{"formula": "thermal ALD of CoSi on Co/Si-terminated CoSi(100) from Co(tmeda)Cl2, then SiH3N(CH3)2", "case": "doses: 10 Pa for 2 s then 100 Pa for 10 s, with 5 s purges, tmeda: tetramethylethylenediamine", "xc": "a mean-field microkinetic model on r2SCAN+rVV10//rev-vdW-DF2 (worse than guessing on published processes)", "remark": "this model missed its lab check; growth from the precursor alone may be false; the precursor already loosens a ligand as it lands; the model has no sink for the precursor's carbon, so any that stays limits growth; some by-products' volatility is assumed; the slab's lower magnetic state isn't used; self-limited growth, off the film's composition, with solid C favoured", "net growth per cycle of cobalt at a deposition temperature of 300 °C [atoms/nm²]": 5.9, "net growth per cycle of silicon at a deposition temperature of 300 °C [atoms/nm²]": 12}
{"formula": "Ir (iridium)", "sg": "No. 225", "case": "interstitial F (Fᵢ), F absorbed from F₂ gas into its preferred site, coordinated to 4 Ir", "xc": "r2SCAN+rVV10 on rescaled r2SCAN geometries", "remark": "not checked against measurements", "heat of solution without zero-point correction [eV]": 4.08, "zero-point-corrected dissolution energy (zero-point term from r²SCAN) [eV]": 4.14}
{"formula": "hexafluoroacetylacetone (enol) adsorbed on bare bixbyite Y2O3(111)", "case": "molecular adsorption, coverage 0.52 nm⁻²", "xc": "r2SCAN+rVV10", "remark": "at best metastable, as a reacted form is lower in r2SCAN+rVV10", "deformation energy of the surface [eV]": 1.66, "ΔE_def of the adsorbate [eV]": 3.55, "interaction energy of the deformed adsorbate and surface [eV]": -8.44, "Ec^nl contribution to E_ads [eV]": -0.58}
{"formula": "gas-phase reaction MoCl4(PMe3)2 + NH3 → MoCl3(NH2)(PMe3)2 + HCl", "xc": "PBE0-D3(BJ)", "remark": "not checked against measurements", "ΔH(298 K) of reaction [kJ mol⁻¹]": 48.7, "reaction entropy at a temperature of 298 K and a pressure of 1 bar [J/(mol K)]": -21}
{"formula": "Rh2Si", "sg": "Pnma", "case": "(101) surface, outer planes as cut: Si/Rh/Rh/Si at depths of 0.0/0.4/1.2/1.5 Å, axes: 5.5 × 3.9 × 7.4 Å", "xc": "rev-vdW-DF2", "remark": "not checked against measurements", "γ_surf (at mid-range chemical potentials) [J/m²]": 2.37, "γ_surf (Si-poor limit) [J/m²]": 2.48, "γ_surf (Si-rich limit) [J/m²]": 2.27}
{"formula": "isolated neutral Ru–Te atom pair", "case": "lowest electronic state found, classical scattering, repulsive part of the potential, Ru projectile on a stationary Te target, lab-frame energy", "xc": "scalar-relativistic r2SCAN", "remark": "not checked against measurements", "Sn(E = 179 eV) [eV Å²]": 476, "Sn(E = 538 eV) [eV Å²]": 926, "Sn(E = 1792 eV) [eV Å²]": 1720, "Sn(E = 5376 eV) [eV Å²]": 2810}
{"formula": "clean (111) surface of rhodium", "case": "N atom (in C8H24N4Ta; bonded to 2 C and Ta; N-C 1.44 Å, N-Ta 2.06 Å) of reacted Ta(NMe2)5 (split into C8H24N4Ta (on Rh) and C2H6N (on Rh)), at a coverage of 1.01/nm²", "xc": "r2SCAN+rVV10", "remark": "other products may be lower", "z − z(top heavy atom of the adsorbate-free surface) [angstrom]": 4.3}
{"formula": "aqueous cleavage of the Ge-Si bond of GeH2-Si on an edge of a ten-atom cage cut from silicon and capped with H, as on a (100) face, with Si elsewhere (a cluster model of SiGe) by HF", "case": "1 M etchant, +3 explicit H2O, direct reaction, no adduct formed", "xc": "ωB97M-V/SMD//B3LYP-D4", "remark": "this method missed its lab check; ωB97M-V's barriers for Ge and SiGe are far above those from measured etch rates", "Gibbs free energy barrier at 25 °C (largest rise from the reactants or any preceding minimum) [kJ mol⁻¹]": 175.9, "per-bond log10 TST rate (rate in s⁻¹) for 1 M etchant at T = 25 °C": -18.0, "log_10 of the per-bond second-order Eyring rate constant (M⁻¹ s⁻¹) at 25 °C in the dilute limit": -18.0}
{"formula": "aqueous oxidation of the Si-Si bond of Si(OSiH3)2(SiH3)-SiH3 (a cluster model of silicon under its native oxide) by HO2⁻", "case": "3 additional explicit water molecules, 1 M etchant, stepwise oxidation", "xc": "ωB97M-V/C-PCM//B3LYP-D4", "remark": "this method missed its lab check; no saddle was found, so a constrained structure stands in for it", "Gibbs free energy of the first transition state (Si-O bond formation) relative to the separated reactants at 25 °C [kJ mol⁻¹]": 20.7}
{"formula": "aqueous C₆H₁₉N₄⁺ ion", "case": "singlet, protonated at amine N; ligand, in any protonation state: triethylenetetramine", "xc": "ωB97M-V/SMD//B3LYP-D4 with no outer waters", "most negative IAO atomic charge among the donor atoms [e]": -0.71, "IAO charge on the most positive H [e]": 0.346}
{"formula": "gaseous AlH3(PMe3)", "xc": "PBE0-D3(BJ)", "interatomic distance between the central aluminum atom and the hydrogen atom of the ligand [angstrom]": 1.605, "interatomic distance between the central aluminum atom and the phosphorus atom of the ligand [angstrom]": 2.445, "q(Al) of the central atom, IAO [e]": 0.31, "central-atom Al charge from Bader charge analysis [e]": 2.22}
{"formula": "gas-phase reaction Ga(OMe)3 + H2O → Ga(OH)(OMe)2 + MeOH", "xc": "transition-state theory on ωB97M(2)//PBE0-D3(BJ)", "remark": "not checked against measurements; the saddle lies below the separated products; the reactants first form a complex; the barrier from the reactants' complex may be much higher", "log10 of the pseudo-first-order rate constant in s⁻¹ at 100 Pa of co-reactant and 200 °C": 5.6, "log10 of the pseudo-first-order rate constant in s⁻¹ at 100 Pa of co-reactant and 300 °C": 5.1, "log10 of the pseudo-first-order rate constant in s⁻¹ at 100 Pa of co-reactant and 400 °C": 4.7}
{"formula": "peroxide defect (q = +2) formed by hole self-trapping in amorphous Ga-Zn oxide with Ga:Zn = 5:1", "case": "on atoms within a few Å of an O site at the top of the valence band, originally bonded to Zn at 1.89 Å, Ga at 1.90 Å, Zn at 1.95 Å", "xc": "DFT (r2SCAN)", "remark": "a learned potential made the glass; not checked against measurements, and a related check on crystals missed; a single hole may be bound too weakly; one site in one model; the holes would rather be in the valence band", "effective U of the defect [eV]": -0.06}
{"formula": "Ge(OH)₃-SiH₃ + CH3C(O)OOH reaction in water (Ge-Si bond oxidation, cluster model of SiGe)", "case": "3 additional explicit water molecules, 1 M etchant, stepwise oxidation", "xc": "PBE0-D3(BJ)/SMD//B3LYP-D4", "remark": "this method missed its lab check", "ΔGRC relative to isolated reactants (T = 25 °C) [kJ mol⁻¹]": 17.2, "Gibbs activation energy ΔG‡ of TS1 measured from the separate reactants (2 H transfers with formation of the Si-O bond, 25 °C) [kJ mol⁻¹]": 69.2, "free energy of INT1 (bond still intact) relative to isolated reactants at 25 °C [kJ mol⁻¹]": 66.0, "Gibbs free energy of the second transition state (H transfer) relative to the separated reactants at 25 °C [kJ mol⁻¹]": 67.5, "Gibbs energy of the second intermediate relative to the separated reactants (with the bond whole, 25 °C) [kJ/mol]": 70.7, "Gibbs energy of the third intermediate relative to the separated reactants (with the bond broken and nothing in its place, 25 °C) [kJ/mol]": 20.9}
{"formula": "Pca2₁ Hf₀.₅Zr₀.₅O₂ with 6.25% Ni on cation sites, compensated by vacancies on 3.12% of O sites", "case": "zero stress, one Hf₁₅Zr₁₅Ni₂O₆₂ special quasirandom structure (SQS)", "xc": "hybrid DFT (HSE06)", "remark": "not checked against measurements", "K_VRH [GPa]": 204, "GH [GPa]": 98}
{"formula": "HCOOH adsorbed on silanol-terminated α-quartz SiO₂(0001), 9.7 geminal Si–OH nm⁻²", "case": "molecular adsorption, coverage 0.70 nm⁻²", "xc": "r2SCAN+rVV10", "remark": "this method missed its lab check", "adsorption energy E_ads (negative = exothermic) [eV]": -0.63}
{"formula": "the aqueous conversion of [Zr(NO3)(OH)(H2O)5]²⁺ (dodecahedral, singlet, ligand bound by 2 O) to [Zr(NO3)(OH)(H2O)4]²⁺ (pentagonal bipyramidal, singlet, ligand bound by 2 O)", "case": "balanced by liquid water; ligand, in any protonation state: nitrate", "xc": "ωB97M-V/SMD//B3LYP-D4 with no outer waters", "remark": "not checked against measurements", "ΔG°(25 °C) [kJ mol⁻¹]": 1.4}
{"formula": "Ta (tantalum)", "sg": "No. 229", "case": "migration of a substitutional Zn impurity atom into a neighboring V_Ta, hop length 2.86 Å, hop vector (0.5, 0.5, 0.5) in units of the lattice vectors a, b, c", "xc": "LAK + a wind-force scattering model", "remark": "the same calculation in r2SCAN missed its lab check; its sign is often wrong in transition metals", "electromigration wind-force coefficient K, Z*_wind × ρ, with j parallel to the jump vector (negative = force in the direction of electron flow) [μΩ-cm]": 47}
{"formula": "the reaction Al(CH3)3Cl* → Al(CH3)3* + Cl* on Al-terminated θ-CuAl2(001)", "xc": "r2SCAN+rVV10//rev-vdW-DF2", "remark": "the same calculation in rev-vdW-DF2 missed its lab check; no saddle, as the path falls straight to the products", "top of the proposed energy profile, referenced to the adsorbed reactant [eV]": 0.10}
{"formula": "surface reaction CH₃N(CH₃)CHO* + O* ⟶ CH₃N(CH₃)CO* + OH* on the Cu(111) slab", "xc": "harmonic transition-state theory on r2SCAN+rVV10//rev-vdW-DF2", "remark": "the same calculation in rev-vdW-DF2 missed its lab check on barriers", "log10 of the forward reaction rate per site in s⁻¹ at unit coverages and 200 °C": 6.1, "log10 of the forward reaction rate per site in s⁻¹ at unit coverages and 300 °C": 7.3, "log10 of the forward reaction rate per site in s⁻¹ at unit coverages and 400 °C": 8.1, "base-10 logarithm of the per-site reverse rate constant in s⁻¹ at 300 °C and unit coverages": 4.3}
{"formula": "non-crystalline In-Ga oxide of metal composition In:Ga = 1:5", "case": "In atom (neighbours O at 2.06, 2.08, 2.10 and 2.27 Å; nearest metal Ga at 3.02 Å; 1.94 Å from the defect) at an O vacancy (charge +1; the missing O was bonded to 1 In and 2 Ga; nearest metals Ga at 1.7 Å, In at 1.9 Å, Ga at 2.3 Å, Ga at 3.2 Å and Ga at 3.4 Å)", "xc": "LAK on r2SCAN geometries", "remark": "a learned potential made the glass; this form is never the stable one in HSE06", "integrated s spin density within the atom's PAW sphere [electrons]": 0.038, "p-orbital spin population in the atom's PAW sphere [electrons]": 0.037, "d-orbital spin population in the atom's PAW sphere [electrons]": 0.017}
{"formula": "Al₀.₈₃Sc₀.₁₇N in the NaCl (B1) structure containing 2.08% yttrium on the metal sites", "case": "zero stress, one Al₃₉Sc₈YN₄₈ special quasirandom structure (SQS)", "xc": "r2SCAN+rVV10", "mean Bader charge on Al atoms [e]": 2.53, "mean Bader charge on Sc atoms [e]": 1.89, "mean Bader charge on Y atoms [e]": 1.96, "mean Bader charge on N atoms [e]": -2.41}
{"formula": "clean Ru(0001) vs. methylated amorphous SiO₂ as a proxy for SiOCH, with Si-CH₃ and OH densities of 2.8 and 1.4 nm⁻²", "case": "initial uptake of (2,4-dimethylpentadienyl)(ethylcyclopentadienyl)ruthenium after the inhibitor butanal (100 Pa; a full layer wherever it stays), gas-phase precursor at a pressure of 10 Pa", "xc": "transition-state theory on optB88-vdW//r2SCAN+rVV10 (no better than guessing on published processes)", "remark": "r2SCAN+rVV10 missed its lab check on sticking probabilities; first steps on ideal surfaces, not a film's selectivity; one patch of a glass that a learned potential made; the limits are for a further step that takes 1 s or no time; the slab may have a lower form; this approach missed its lab check on selectivity; uptake on Ru(0001) may be too high; uptake on SiOCH may be too low", "lower bound on the uptake rate on Ru(0001) relative to that on SiOCH at 150 °C, as log10": -2.7, "upper limit of log10 of the uptake rate on Ru(0001) over that on SiOCH at 150 °C": -1.2}
{"formula": "TaC", "sg": "Fm-3m", "case": "Al on Ta's site, rich limits set by the pure elements or spontaneous vacancies, ignoring other compounds", "xc": "PBEsol on r2SCAN geometries", "remark": "not checked against measurements", "E_sol(Al), Ta-rich, μ_Al = E_bulk(Al) [eV]": 0.80, "E_sol(Al), C-rich, μ_Al = E_bulk(Al) [eV]": 0.37}